PET-OMAD-S (machine-learned potential) run on SbBN2 in P-4m2 finished: volume per atom = 10.3 Å³/atom
PBE run on B2 RhAl finished: volume per atom = 13.6 Å³/atom